First-principles data

r2SCAN+rVV10 and r2SCAN predicts that ordered Cs0.5Li0.5Cl (C2/c) has a Frohlich coupling strength for holes of 11.7.
r2SCAN predicts that LiMgAl3H12 (P21/c) has a Frohlich coupling strength for holes of 6.61.